Simulation summary

Formula; Space group; Theory; Result
Sc2WB6; P6/mmm, No. 191; DFT (r2SCAN); "scandium electric field gradient (Vzz) 0.90 ×10²¹ V/m²; EFG asymmetry parameter η at the Sc site 0.00; absolute value of the nuclear quadrupole coupling constant of scandium 4.79 MHz; highest NQR transition frequency for Sc 1.03 MHz; tungsten electric field gradient (Vzz) 20.2 ×10²¹ V/m²; EFG asymmetry parameter η at the W site 0.00"
MgSc2TaN4; P2/m, No. 10; DFT (r2SCAN); "λ_dip (reflectance) 600 nm; reflectivity at the dip 9 %"
V3MoS8; Cm, No. 8; r2SCAN+rVV10; bulk modulus 53 GPa
RhPd6Pt5; Immm; DFT (r2SCAN); "ωp 5.68 eV; r.m.s. Fermi speed 3.60 ×10⁵ m/s; bulk resistivity × electron mean free path 6.96 ×10⁻¹⁶ Ω m²; ħω_p,min 5.47 eV; plasma frequency along the direction where it is highest 5.82 eV; electrical resistivity times electron mean free path (ρ·λ) for transport along the best axis 6.80 ×10⁻¹⁶ Ω m²"
Sc3RhS6; R-3, No. 148; DFT (r2SCAN); "formation energy relative to the convex hull 94 meV/atom; cohesive energy per atom 5.24 eV/atom; crystallographic density Dx 3.61 g/cm³"
PaPuGe2O8; I-4m2, No. 119; DFT (r2SCAN); "on-site magnetic moment m_Pa 0.15 μB; on-site magnetic moment m_Pu 4.29 μB"
PbFePuO6; P-31c, No. 163; r2SCAN+U; "electron occupation of the 6s subshell per lead atom 1.8; normalized first moment of the occupied Pb 6s projected density of states about the VBM -5.34 eV; electron occupation of the 6p subshell per lead atom 0.7; normalized first moment of the occupied Pb 6p projected density of states about the VBM -3.58 eV; electron occupation of the 3d subshell per iron atom 5.6; normalized first moment of the occupied Fe 3d projected density of states about the VBM -5.95 eV"
VFe4Rh; Cmmm; DFT (r2SCAN); "mean Bader atomic volume of vanadium 10.4 Å^3; mean Bader atomic volume of iron 12.0 Å^3; mean Bader atomic volume of rhodium 17.3 Å^3"
ScRuZn2; I4/mmm, No. 139; DFT (r2SCAN); "unscreened Drude plasma energy 5.07 eV; minimum unscreened plasma energy over polarizations 4.34 eV; lowest plasmon energy ħω_pl 15.17 eV; total solar absorptance of an opaque surface 49 %; visible light transmittance of a 10 nm film 19 %; width of the hyperbolic region 0.00 eV"
Ca3Ag2Sn4; C2/m, No. 12; DFT (r2SCAN); ρλ along the worst axis 59.8 ×10⁻¹⁶ Ω m²
Mg6Ir2Pt; P-3m1; DFT (r2SCAN); "λ_dip (reflectance) 470 nm; reflectivity at the dip 47 %"
Mo3Cr3Ga2; Pmm2, No. 25; DFT (r2SCAN); "electron occupation of the 4p subshell per gallium atom 2.4; occupied Ga 4p band center relative to the Fermi level -3.35 eV"
Ba2Zr2Si3O12; P213; DFT (r2SCAN); "formation energy relative to the convex hull 23 meV/atom; cohesive energy per atom 6.70 eV/atom; crystallographic density Dx 4.42 g/cm³"
Fr2CoCrS4; Fddd, No. 70; r2SCAN+rVV10; theoretical band gap Eg 0.10 eV
FeNi4Zn5; P4/mmm, No. 123; DFT (r2SCAN); net magnetic moment μ 0.00 μ_B/atom
RbPBr3; P-1; r2SCAN+rVV10; "rubidium electric field gradient (Vzz) 4.08 ×10²¹ V/m²; EFG asymmetry parameter η at the Rb site 0.28; absolute value of the nuclear quadrupole coupling constant of rubidium 13.2 MHz; highest NQR transition frequency for Rb 6.67 MHz; phosphorus electric field gradient (Vzz) -13.0 ×10²¹ V/m²; EFG asymmetry parameter η at the P site 0.42"
Ra2CuO2Br; R-3m, No. 166; r2SCAN+rVV10; "average Bader charge of Ra 1.57 e; average Bader charge of Cu 0.41 e; average Bader charge of O -1.36 e; average Bader charge of Br -0.82 e"
ThTc2Si2; I4/mmm, No. 139; DFT (r2SCAN); "electron occupation of the 3p subshell per silicon atom 2.7; occupied Si 3p band center relative to the Fermi level -3.28 eV"
Y3Ga3Si; Imm2; DFT (r2SCAN); bulk modulus 80 GPa
RbKH2Br4; I422, No. 97; r2SCAN+rVV10; "m*_DOS (electrons) 0.35 mₑ; conduction-band effective DOS at room temperature 5.3e+18 per cm³; energy separation to the next conduction band 1.23 eV; hole effective mass mh* 1.3 mₑ; density-of-states mass md* for holes 6.3 mₑ; effective density of states in the valence band at room temperature 4e+20 per cm³"
C13H16N2O4; P-1, No. 2; r2SCAN+rVV10; "effective mass mn* for electrons 15° away from [1−10] 0.78 mₑ; effective mass of electrons in the [110] direction 9.2 mₑ"
NiSb2F12 (nickel(II) hexafluoroantimonate); P-1, No. 2; r2SCAN+U+rVV10; "bulk-to-shear modulus ratio 1.41; vl 3.56 km/s; shear sound velocity 2.15 km/s; Debye-averaged speed of sound 2.37 km/s; Debye temperature TD 304 K; lower limit of lattice thermal conductivity 0.81 W/m-K"
Sc3Ni2Zn; P4/mmm, No. 123; DFT (r2SCAN); DOS at the Fermi level 0.61 per eV per atom
RbAgCoBr5; C2/c, No. 15; hybrid DFT (HSE06); theoretical band gap Eg 0.87 eV
hcp argon; -; r2SCAN+rVV10; nearest-neighbour Ar–Ar distance 3.67 Å
SrCrF4; I4/mcm, No. 140; r2SCAN+U shifted to the HSE06 gap; "RI at 589 nm (polarization ⊥ c) 1.51; index of refraction for c-polarized light (589 nm) 1.50"
CoRh7; Fm-3m, No. 225; DFT (r2SCAN); "magnetization 0.44 T; spin polarization P at the Fermi energy -12 %"
Sc2S; P6_3mc, No. 186; DFT (r2SCAN); "relative change in magnetic moment per unit volumetric strain, (dM/M)/(dV/V) -2.69; bulk modulus (K) 76.6 GPa"
MgZnTi2O6; C2/c, No. 15; DFT (r2SCAN); stiffness coefficient c46 20.8 GPa
MoIr3Al2; P4/mmm, No. 123; DFT (r2SCAN); "absolute value of the nuclear quadrupole coupling constant of aluminum 0.590 MHz; highest NQR transition frequency for Al 0.177 MHz"
La2GaAl7; P-4m2; DFT (r2SCAN); "absolute value of the nuclear quadrupole coupling constant of gallium 20.6 MHz; highest NQR transition frequency for Ga 10.3 MHz"
W2MnFe5B2; P4/mbm; DFT (r2SCAN); "ωp 2.74 eV; r.m.s. Fermi speed 2.15 ×10⁵ m/s; bulk resistivity × electron mean free path 15.9 ×10⁻¹⁶ Ω m²; ħω_p,min 2.31 eV; plasma frequency along the direction where it is highest 3.44 eV; electrical resistivity times electron mean free path (ρ·λ) for transport along the best axis 11.8 ×10⁻¹⁶ Ω m²"